First-principles data

Within r²SCAN-D4//ωB97X-D3(BJ), the gas-phase dissociation TiCl3(dmp) → TiCl2(dmp) + Cl (dmp: 3-dimethylaminopropyl) (remark: not checked against measurements) is found to have a bond dissociation energy at 0 K of 3.93 eV.

the gas-phase dissociation SbCl2(NEt2) → SbCl(NEt2) + Cl was studied in ωB97M-V//ωB97X-D3(BJ) (remark: not checked against measurements), where its bond dissociation energy at 0 K equals 3.48 eV.

Within CCSD(T)//ωB97X-D3(BJ), the gas-phase dissociation GaBr3(NHMe2) → GaBr2(NHMe2) + Br (remark: not checked against measurements) is found to have a bond dissociation energy at 0 K of 3.92 eV.

the gas-phase dissociation AsH(OiPr)2 → As(OiPr)2 + H was studied in ωB97M-V//ωB97X-D3(BJ) (remark: not checked against measurements), where its bond dissociation energy at 0 K equals 2.88 eV.

Within CCSD(T)//ωB97X-D3(BJ), cleavage of the WCl5–H bond in gas-phase WHCl5 (remark: not checked against measurements) is found to have a bond dissociation energy at 0 K of 1.35 eV.

the gas-phase dissociation Ni(CO)2(NCMe) → Ni(CO)(NCMe) + CO (NCMe: acetonitrile) was studied in ωB97M-V//ωB97X-D3(BJ) (remark: not checked against measurements), where its bond dissociation energy at 0 K equals 1.11 eV.

the gas-phase dissociation Pt(CO)3(py) → Pt(CO)2(py) + CO (py: pyridine) was studied in PBE0-D3(BJ)//ωB97X-D3(BJ) (remark: not checked against measurements), where its bond dissociation energy at 0 K equals 0.80 eV.

the gas-phase dissociation MgPhCl → MgPh + Cl was studied in ωB97M-V//ωB97X-D3(BJ) (remark: not checked against measurements), where its bond dissociation energy at 0 K equals 4.90 eV.

the gas-phase dissociation La(NMe2)3 → La(NMe2)2 + NMe2 was studied in r²SCAN-D4//ωB97X-D3(BJ) (remark: not checked against measurements), where its bond dissociation energy at 0 K equals 3.15 eV.

the gas-phase dissociation SeCl(NEt2) → Se(NEt2) + Cl was studied in ωB97M-V//ωB97X-D3(BJ) (remark: not checked against measurements), where its bond dissociation energy at 0 K equals 2.55 eV.

Within PBE0-D3(BJ)//ωB97X-D3(BJ), cleavage of the WCl5–O(THF) dative bond in gas-phase WCl5(thf), giving WCl5 + THF (thf: tetrahydrofuran) (remark: not checked against measurements) is found to have a bond dissociation energy at 0 K of 1.03 eV.

the gas-phase dissociation VCpF → VCp + F was studied in ωB97M-V//ωB97X-D3(BJ) (remark: not checked against measurements), where its bond dissociation energy at 0 K equals 6.70 eV.